We ran HSE06 on the Ru interstitial in 1T-HfS2 and found that its nearest-neighbor Ru-S distance (charge state +2) is 2.44 Å, its nearest-neighbor Ru-S distance (charge state 0) is 2.32 Å and its nearest-neighbor Ru-S distance (charge state -1) is 2.31 Å.